{"formula": "MgZrF6", "sg": "R-3", "xc": "DFT (r2SCAN)", "volume [Å³/atom]": 15.3}
{"formula": "Th5Sn3", "sg": "#193", "xc": "DFT (r2SCAN)", "density [g/cm³]": 10.06, "energy above competing phases [meV/atom]": 10, "cohesive energy [eV/atom]": 5.49, "states at Fermi level [per eV per atom]": 0.55}
{"formula": "Na2AuSb", "sg": "R3m", "xc": "r2SCAN with spin-orbit coupling", "band gap by r2SCAN with spin-orbit coupling [eV]": 0.10, "topological band gap by r2SCAN [eV]": 0.10}
{"formula": "NaPdPCl6", "sg": "P-1", "xc": "r2SCAN+rVV10", "formation energy [eV/atom]": -1.11}
{"formula": "LaAgCd", "sg": "#189", "xc": "PBEsol with the coupling to phonons", "Sommerfeld coefficient γ [mJ/(mol K²)]": 13.13}
{"formula": "TaOs", "sg": "#123", "xc": "DFT (r2SCAN)", "density [g/cm³]": 19.27, "cohesive energy [eV/atom]": 8.34, "states at Fermi level [per eV per atom]": 0.798}
{"formula": "Ge2ICl7", "sg": "#8", "xc": "r2SCAN+D4", "volume [Å³/atom]": 32.4}
{"formula": "sodium tetrafluoroaluminate", "sg": "#5", "xc": "DFT (PBEsol)", "density [g/cm³]": 2.55}
{"formula": "Na2Cu2ZnTe3", "sg": "P63mc", "xc": "DFT (r2SCAN)", "density [g/cm³]": 5.14, "energy above competing phases [meV/atom]": 35, "cohesive energy [eV/atom]": 2.85}
{"formula": "α-zirconium nitride chloride", "xc": "r2SCAN+D4", "static dielectric constant": 16.0}
{"formula": "NiGaGe", "sg": "#216", "xc": "DFT (r2SCAN)", "share of sunlight that a flat surface absorbs [%]": 35, "plasmonic quality −ε1/ε2 at 800 nm": 0.79, "reflectance at 800 nm [%]": 64, "transmittance of daylight through a film 10 nm thick [%]": 26, "contrast of the reflectance between polarisations at 800 nm [points]": 0}
{"formula": "Cd2PCl2", "sg": "#14", "xc": "hybrid DFT (HSE06)", "calculated least direct gap [eV]": 2.48}
{"formula": "Hf5Si3N", "sg": "#193", "xc": "DFT (PBEsol)", "mean linear thermal expansion at 300 K in the full quasi-harmonic approximation by PBEsol [10⁻⁶/K]": 7.7, "share of the other modes' expansion at 300 K that stiffening modes cancel, by PBEsol [%]": 0.0, "mismatch with 8 × 10⁻⁶/K of the mean linear thermal expansion from 300 to 1000 K by PBEsol [10⁻⁶/K]": 0.2}
{"formula": "calcite-type indium borate", "sg": "#167", "xc": "an optimally tuned hybrid (PBE-based)", "tuned share of exact exchange at short range [%]": 29.6, "spread of the Wannier function that it's tuned on [Å²]": 0.89}
{"formula": "AlSiTe3", "sg": "P-31m", "xc": "r2SCAN+rVV10", "density [g/cm³]": 4.99, "energy above competing phases [meV/atom]": -26, "cohesive energy [eV/atom]": 3.54}
{"formula": "L10 NbIr", "xc": "DFT (r2SCAN)", "formation energy [eV/atom]": -0.59}